Calculated properties

PtAl2 (Fm-3m), fluorite-type structure, under a constant hydrostatic pressure of 4 GPa, in tension along [111], other stresses relaxed, stress and strain counted from the hydrostatic state by DFT (r2SCAN) (remark: past the first instability in r2SCAN) => strain enthalpy (at 15% tensile strain) 121.4 meV/atom, strain enthalpy (at 17.5% tensile strain) 156.9 meV/atom, strain enthalpy (at 20% tensile strain) 194.5 meV/atom, strain enthalpy (at 22.5% tensile strain) 233.8 meV/atom, strain enthalpy (at 25% tensile strain) 276.0 meV/atom, strain enthalpy (at 27.5% tensile strain) 320.4 meV/atom